- CuPt-ordered Ga$_{0.5}$Al$_{0.5}$As in R3m: r2SCAN+rVV10 total magnetic moment per atom 0.00 Bohr magnetons per atom
- SrGaP in Pnma: DFT-r2SCAN total magnetic moment per atom 0.00 Bohr magnetons per atom
- KReO4 in I41/a: DFT-HSE06 total magnetic moment per atom 0.00 Bohr magnetons per atom
- CsW2O6 in Fd-3m: DFT-r2SCAN total magnetic moment per atom 0.11 Bohr magnetons per atom
- ScNi2Ga in Fm-3m: DFT-r2SCAN total magnetic moment per atom 0.00 Bohr magnetons per atom
- RhSn2 in I4/mcm: DFT-r2SCAN total magnetic moment per atom 0.00 Bohr magnetons per atom
- Al$_2$Ga$_4$O$_9$ in P$\bar{3}$c1: DFT-r2SCAN total magnetic moment per atom 0.00 Bohr magnetons per atom
- LaMoO3 in Pnma: r2SCAN+U+rVV10 total magnetic moment per atom 0.00 Bohr magnetons per atom
- GaScO$_3$ in Pnma: DFT-r2SCAN total magnetic moment per atom 0.00 Bohr magnetons per atom
- BiPd$_5$Se$_2$ in I4/mmm: DFT-r2SCAN total magnetic moment per atom 0.00 Bohr magnetons per atom
- Ga$_2$Sb$_2$C$_4$N$_2$H$_{16}$S$_7$ in C2/c: r2SCAN+rVV10 total magnetic moment per atom 0.00 Bohr magnetons per atom
- Pt2In3 in P-3m1: DFT-r2SCAN total magnetic moment per atom 0.00 Bohr magnetons per atom
- SnCu$_2$Pt$_5$ in P4/mmm: DFT-r2SCAN total magnetic moment per atom 0.00 Bohr magnetons per atom
- NbTiYO$_6$ in P2$_1$/c: DFT-r2SCAN total magnetic moment per atom 0.00 Bohr magnetons per atom
- CuSrSF in P4/nmm: r2SCAN+rVV10 total magnetic moment per atom 0.00 Bohr magnetons per atom
- In$_2$Fe$_3$Tm$_{12}$ in I4/mmm: DFT-r2SCAN (remark: 4f moments left out) total magnetic moment per atom 0.00 Bohr magnetons per atom